With DFT (r2SCAN), we obtain for Au3Ca on amorphous Al2O3 (remark: a learned potential made the glass) a work function of the parted electrode of 2.780 eV and a unrelaxed work of separation of 1.638 J/m².
Calculations on Rh₃Ru deposited on amorphous HfO₂ with DFT (r2SCAN) (remark: a learned potential made the glass) yield a work function of the parted electrode of 4.723 eV and a unrelaxed work of separation of 1.664 J/m².
With DFT (r2SCAN), we obtain for crystalline ZrAlN₂ deposited on amorphous ZrO₂, with 4.5 interfacial O atoms per nm² (remark: a learned potential made the glass) a work function of the parted electrode of 5.416 eV.
With DFT (r2SCAN), we obtain for largely disordered V3Lu on amorphous Al2O3 with 7 O/nm² between them (remark: a learned potential made the glass) a work function of the parted electrode of 3.378 eV.